Formula, Method, Remark, Result
single-layer PdSe₂/W(110), r²SCAN+rVV10 with HSE06 band edges, "the sheet didn't stay whole; this method failed a lab check: a barrier's change between two contacts, against spectra", n-type barrier height 1.171 eV; p-type barrier height 1.074 eV
Ir(111)/Ti-terminated tetragonal perovskite-type PbTiO₃(100), r²SCAN+rVV10 with HSE06 band edges, -, n-type barrier height 0.96 eV